First-principles data

cubic KSrHgSb (potassium strontium mercury antimonide) (space group No. 216)
functional: LDA
hole conductivity effective mass (directional harmonic mean): 0.467 m₀

CsZnTlCl4 (space group I4mm)
functional: r²SCAN
hole conductivity effective mass (directional harmonic mean): 1.916 m₀

monoclinic BiAs$_3$S$_6$ (space group No. 11)
functional: r2SCAN+D3(BJ)
hole conductivity effective mass (directional harmonic mean): 0.800 m₀

monoclinic Al$_2$PAs (space group No. 11)
functional: GAM
hole conductivity effective mass (directional harmonic mean): 0.227 m₀
G$_H$: 43.13 GPa
Young's modulus E in the Hill approximation: 105.9 GPa
ν$_{VRH}$: 0.228
Vickers hardness (empirical model): 6.513 GPa

HgGa4P4Se (space group R3m)
functional: r²SCAN
hole conductivity effective mass (directional harmonic mean): 0.317 m₀

ZnAlAsO (space group Pca21)
functional: r2SCAN+D3(BJ)
hole conductivity effective mass (directional harmonic mean): 0.666 m₀

CsLi2Sb (space group Pmmn)
functional: r2SCAN+D3(BJ)
remark: doubtful
hole conductivity effective mass (directional harmonic mean): 0.406 m₀

KNa2BP2 (space group I4/mmm)
functional: GGA-PBEsol
hole conductivity effective mass (directional harmonic mean): 0.941 m₀

BaNb2O6 (space group C2/m)
functional: MGGAC
remark: doubtful
hole conductivity effective mass (directional harmonic mean): 1.472 m₀

tetragonal Cs$_2$TeCl$_4$Br$_2$ (space group No. 139)
functional: HLE16
hole conductivity effective mass (directional harmonic mean): 2.209 m₀

Li2BaSrAs2 (space group P-3m1)
functional: WC
hole conductivity effective mass (directional harmonic mean): 0.200 m₀

hexagonal RbAgSe (rubidium silver selenide) (space group No. 194)
functional: r²SCAN
hole conductivity effective mass (directional harmonic mean): 0.167 m₀

SrPbWO6 (space group P312)
functional: r²SCAN
hole conductivity effective mass (directional harmonic mean): 4.721 m₀

Ba2AgAuO4 (space group C2/m)
functional: AM05
hole conductivity effective mass (directional harmonic mean): 1.356 m₀

ordered Cs2Te0.5Se0.5S2 (space group Cm)
functional: LDA
hole conductivity effective mass (directional harmonic mean): 1.615 m₀
mixing enthalpy with respect to Cmc21 Cs$_2$SeS$_2$ and Cmc21 Cs$_2$TeS$_2$: 1.996 meV/atom

Zn3MoO6 (space group R-3)
functional: r²SCAN
hole conductivity effective mass (directional harmonic mean): 2.630 m₀